Calculated properties

Crystal  Symmetry  lab value  Theory  Result
cubic perovskite BaLiF$_3$  -  -  r2SCAN+rVV10  energy of formation -3.9 eV per atom
BaCuCO$_3$F$_2$  No. 176  -  r2SCAN+rVV10  shear modulus 39 GPa; Young's modulus 100 GPa
RbFeF4  I41/a  -  r2SCAN+U  calculated band gap 4.5 eV
MoK$_2$Cl$_6$  No. 139  -  r2SCAN+rVV10  density 2.77 g/cm³; cohesive energy 3.49 eV/atom
PbBa  No. 123  PbBa (Cmcm): formation enthalpy -150 kJ/mol  PBE  energy of formation -0.5 eV per atom
CoFeSe4  P21/c  -  r2SCAN  density 7.21 g/cm³; cohesive energy 3.53 eV/atom; states at Fermi level 0.28 per eV per atom
FeMnO$_4$  No. 63  -  r2SCAN+U  largest atomic moment 3.91 μB; magnetisation 0.50 T; lead of parallel spins over the best other order -140 meV per magnetic atom
ordered Na$_{0.5}$Li$_{0.5}$OsO$_3$  No. 155  -  r2SCAN  energy of formation -1.4 eV per atom